Calculated properties

When a Ga atom (with a share of the trapped electrons; neighbours O at 1.88, 1.90 and 1.92 Å; nearest metal In at 2.60 Å; 2.47 Å from the defect) at interstitial H (charge -1; as a hydroxyl; nearest metals Ga at 2.5 Å, Ga at 2.6 Å, In at 2.8 Å, In at 3.0 Å and In at 3.1 Å) in In-Ga-O in the amorphous phase (In:Ga at. ratio 1:2) is calculated with HSE06 on r2SCAN geometries (remark: such values missed their lab check; a learned potential made the glass; metals trap two of the electrons, and in HSE06 such forms are almost never as stable as charge +1; includes a lasting rearrangement of the glass; the sign means little, as η is near 1), the quadrupole coupling C_Q of ⁷¹Ga is 17.8 MHz and the field-gradient asymmetry η is 0.91. When a Ga atom (bonded to 5 O; to 4 O without the defect; 2.47 Å from the defect) at an O vacancy (charge +2; the missing O was bonded to 2 Ga and 1 Zn; nearest metals Ga at 2.1 Å, Ga at 2.5 Å, Zn at 2.6 Å, Ga at 2.9 Å and Ga at 3.3 Å) in amorphous Ga-Zn oxide (Ga:Zn = 5:1) is calculated with LAK on r2SCAN geometries (remark: such values missed their lab check; a learned potential made the glass; includes a lasting rearrangement of the glass), the quadrupole coupling C_Q of ⁷¹Ga is 9.2 MHz. We ran HSE06 on r2SCAN geometries on a Ga atom (bonded to 4 O; 3.53 Å from the defect) at an O vacancy with one H 2.0 Å away (charge -1; as H on metal; the missing O was bonded to 2 Ga and 2 Zn; the metals nearest to the vacant site are Ga at 1.5 Å, Zn at 1.6 Å, Ga at 2.0 Å, Zn at 2.7 Å and Zn at 2.8 Å) in Ga-Zn-O in the amorphous phase (Ga:Zn at. ratio 2:1) (remark: such values missed their lab check; a learned potential made the glass; metals trap two of the electrons) and found that its quadrupole coupling C_Q of ⁷¹Ga is -22.8 MHz. When a Ga atom (bonded to 5 O; 2.42 Å from the defect) at interstitial H (charge +1; as a hydroxyl; nearest metals Ga at 2.4 Å, Ga at 2.4 Å, Zn at 2.5 Å, Zn at 2.6 Å and Zn at 2.9 Å) in Ga-Zn-O in the amorphous phase (Ga:Zn at. ratio 1:1) is calculated with LAK on r2SCAN geometries (remark: such values missed their lab check; a learned potential made the glass), the quadrupole coupling C_Q of ⁷¹Ga is 16.3 MHz. We ran LAK on r2SCAN geometries on a Ga atom (bonded to 4 O; 3.95 Å from the defect) at an O vacancy holding one H (charge +1; as H on metal; the missing O was bonded to 3 Ga; nearest metals Ga at 1.7 Å, Ga at 1.9 Å, Ga at 2.8 Å, Ga at 2.9 Å and Ga at 3.2 Å) in amorphous Ga<sub>2</sub>O<sub>3</sub> (remark: such values missed their lab check; a learned potential made the glass) and found that its quadrupole coupling C_Q of ⁷¹Ga is 17.2 MHz. We ran LAK on r2SCAN geometries on a Ga atom (bonded to 4 O; 3.35 Å from the defect) at an O vacancy holding one H (charge -1; as H on metal; the missing O was bonded to 1 In and 2 Ga; nearest metals Ga at 1.4 Å, Ga at 1.6 Å, In at 2.4 Å, Ga at 2.8 Å and Ga at 3.4 Å) in In-Ga-O in the amorphous phase (In:Ga at. ratio 1:5) (remark: such values missed their lab check; a learned potential made the glass; metals trap two of the electrons, and in HSE06 such forms are almost never as stable as charge +1) and found that its quadrupole coupling C_Q of ⁷¹Ga is -14.1 MHz. When a Ga atom (bonded to 4 O; 2.92 Å from the defect) at interstitial H (charge +1; as a hydroxyl; nearest metals Zn at 2.3 Å, In at 2.4 Å, Ga at 2.6 Å, In at 2.6 Å and Ga at 2.8 Å) in amorphous In-Ga-Zn oxide (In:Ga:Zn = 1:2:1) is calculated with r²SCAN (remark: such values missed their lab check; a learned potential made the glass), the quadrupole coupling C_Q of ⁷¹Ga is 14.4 MHz and the field-gradient asymmetry η is 0.54. We ran HSE06 on r2SCAN geometries on a Ga atom (bonded to 6 O; 2.55 Å from the defect) at interstitial H (charge -1; as a hydroxyl; nearest metals Ga at 2.6 Å, In at 2.7 Å, In at 2.7 Å, In at 2.8 Å and Ga at 3.0 Å) in In-Ga-O in the amorphous phase (In:Ga at. ratio 2:1) (remark: such values missed their lab check; a learned potential made the glass; it may ionize in a larger cell; metals trap two of the electrons, and in HSE06 such forms are almost never as stable as charge +1; the sign means little, as η is near 1) and found that its quadrupole coupling C_Q of ⁷¹Ga is 20.7 MHz. When a Ga atom (bonded to 4 O; 3.53 Å from the defect) at an O vacancy (charge 0; the missing O was bonded to 2 Ga and 1 Zn; nearest metals Ga at 1.5 Å, Ga at 1.6 Å, Zn at 2.7 Å, Ga at 3.0 Å and Ga at 3.5 Å) in a-In–Ga–Zn–O with cation ratio In:Ga:Zn = 1:4:1 is calculated with LAK on r2SCAN geometries (remark: such values missed their lab check; a learned potential made the glass), the quadrupole coupling C_Q of ⁷¹Ga is 17.4 MHz. When a Ga atom (bonded to 3 O; to 4 O without the defect; 2.06 Å from the defect) at an O vacancy (charge 0; the missing O was bonded to 3 Ga and 1 Zn; nearest metals Ga at 1.6 Å, Ga at 1.7 Å, Ga at 2.1 Å, Zn at 2.4 Å and Ga at 3.1 Å) in Ga-Zn-O in the amorphous phase (Ga:Zn at. ratio 1:2) is calculated with r²SCAN (remark: such values missed their lab check; a learned potential made the glass), the quadrupole coupling C_Q of ⁷¹Ga is 42.9 MHz and the field-gradient asymmetry η is 0.21. We ran HSE06 on r2SCAN geometries on a Ga atom (bonded to 4 O at 1.84 to 1.88 Å) in a-In–Ga–Zn–O with cation ratio In:Ga:Zn = 2:3:1 (sample 8, generated by quenching, no defect introduced) (remark: such values missed their lab check; a learned potential made the glass) and found that its quadrupole coupling C_Q of ⁷¹Ga is 11.5 MHz.